Calculated properties

[r²SCAN+rVV10] amorphous HfO2 with 6.7 OH per nm², after adsorbing 5.0 HF per nm², 1.20 nm² cell (remark: a rebuilt layer, which a real surface needn't reach; one patch of a glass that a learned potential made): VBM of the upper half of the slab vs. vacuum = -6.93 eV, E_LUMO − E_vac for the upper half of the slab = -1.82 eV